Simulation summary

Crystal, Case, Method, Remark, Nuclear quadrupole coupling constant C_Q of ¹⁷O [MHz], Quadrupolar asymmetry parameter ηQ
InGaZnO4 in the amorphous phase, "O atom (bonded to 1 In and 3 Ga; 3.21 Å from the defect) at an O vacancy holding one H (charge +1; as H on metal; the missing O was bonded to 2 Ga and 1 Zn; nearest metals Ga at 1.8 Å, Zn at 2.0 Å, Ga at 2.8 Å, Zn at 3.2 Å and In at 3.3 Å)", r²SCAN, such values missed their lab check; a learned potential made the glass, -3.59, 0.88